First-principles data

| formula | space group | case | functional | remark | result |
|---|---|---|---|---|---|
| In5N2PAs2 | Cm | - | LDA | - | volume 21.3 Å³ per atom |
| tetragonal Co3Fe2Mn | P4mm, No. 99 | - | SevenNet-0 (machine-learned potential) | - | elastic constant C44 159.8 GPa; Poisson's ratio (Hill average) 0.252; longitudinal speed of sound in a polycrystal 5.753 km/s; transverse speed of sound in a polycrystal 3.315 km/s; elastic Debye temperature 497.2 K |
| cubic AlMgRhTi | F-43m, No. 216 | - | HSE06 | - | computed smallest direct gap 1.892 eV; hole mass (harmonic mean over directions) 0.849 m_e |
| SrNiSeO6 | P312 | on the lattice of SrNiTeO6 | LDA | - | lowest optical phonon at the zone centre (negative if imaginary) 116.1 cm⁻¹ |
| rhombohedral Al3PdZr2 | R-3m, No. 166 | +3% uniaxial strain along [1-100], other dimensions held | EAM (force field) | doubtful: it relaxed to a cell whose proportions differ from the given one's by over 8%; without LO-TO splitting | highest zone-center phonon frequency 368 cm⁻¹ |
| trigonal CaO6Rh2 | P-31m, No. 162 | - | HSE06 | doubtful: the result may have an error that comes from the set-up or the analysis; without LO-TO splitting | highest zone-center phonon frequency 894 cm⁻¹ |
| orthorhombic Cd3S2Se | Immm, No. 71 | at 0.5 GPa | r²SCAN | without LO-TO splitting | highest zone-center phonon frequency 245 cm⁻¹ |
| cubic Mo3Ni | Pm-3n, No. 223 | - | HISS | - | density of states within about 0.2 eV of the Fermi level 0.710 states/eV per atom; shear modulus (Hill average) 117.6 GPa; Young's modulus (Hill average) 310.9 GPa; elastic constant C11 552.1 GPa; elastic constant C12 161.0 GPa; elastic constant C44 82.58 GPa |
| Sr2RuGa | R3m | +1.5% biaxial strain in the (0001) plane | rev-vdW-DF2 | - | volume 33.0 Å³ per atom |
| hexagonal BaCuSb | P-6m2, No. 187 | - | PET-OMAD-S (machine-learned potential) | - | bulk modulus 46 GPa |
| tetragonal Nb3Ta2Ti | P4/mmm, No. 123 | +1.5% uniaxial strain along [110] | HSE06 | - | density of states within about 0.2 eV of the Fermi level 1.401 states/eV per atom; energy relative to the unstrained cell 1.350 meV/atom; uniaxial stress, positive in tension 1.285 GPa |
| Ga5B3N6As2 | P3m1 | - | r2SCAN-L | - | computed band gap 0.00 eV |